With HSE06 hybrid DFT, we obtain for an O vacancy with added H near the interface of amorphous Al2O3 on β-Ga2O3(-201) (6.0 Å into the β-Ga2O3 from interface 1) (remark: one site in one model; the passivant doesn't stay bonded at the defect; its depth differs with its charge; this method missed its lab check) a (+3/+1) charge transition level above the VBM of β-Ga$_{2}$O$_{3}$ of 2.51 eV.